Calculated properties

1. WN (space group F-43m), at 8 GPa: r²SCAN (remark: doubtful: it includes the strain energy of another functional's geometry) enthalpy relative to the WC-type phase 437.1 meV per atom
2. cubic WP (tungsten monophosphide) (space group Fm-3m, #225), P = 10 GPa: PET-OMat-S (machine-learned potential) enthalpy relative to the WC-type phase 813.4 meV per atom